crystal & symmetry & theory & calculated difference between the lowest direct gap and the fundamental band gap in mBJ [eV] \\
\hline
KCaBi & #129 & mBJ & 0.14 \\
ordered Rb$_{0.25}$K$_{0.5}$Li$_{0.25}$Ge$_{0.5}$Si$_{0.5}$ & No. 62 & mBJ & 0.02 \\